HSE06 hybrid DFT predicts that a (101) slab of SrLa3Zn2 (P4/mmm) (7.2 Å film) has a calculated E_g of 0.0 eV.
r2SCAN meta-GGA predicts that a (11-20) slab of K2CuIrH6 (P-3m1) (8.4 Å film) has an E_vac − E_VBM of 3.4 eV.
HSEsol predicts that Pb substituting for Ag in Pd5Ag2 (C2/c) (25% Pb) has a mean density of states in a window of roughly ±0.4 eV centred on E_F of 0.575 states/eV per atom.
HSE06 hybrid DFT gives a neutral missing Au atom (10-fold site) in Sr2Au6Ge3 (P31m) (33-atom cell) a mean density of states in a window of roughly ±0.4 eV centred on E_F of 0.356 states/eV per atom.